PBEsol predicts that RP-phase Ca₅Hf₄O₁₃ (vanishing stress tensor) (remark: not checked against measurements) has an energy difference from 4 perovskite CaHfO₃ + 1 rock-salt CaO of 214.3 meV per formula unit.